When CsRbCdNiF6 (F-43m) (spins alternating (001) planes) is calculated with r2SCAN meta-GGA, the ρ is 5.348 g/cm3 and the average distance from each atom to its closest neighbor is 2.251 angstrom.